Computed values

Within r2SCAN, AuGaO2 in P63/mmc is found to have a shear modulus of elasticity of 60 GPa and a modulus of elasticity of 162 GPa.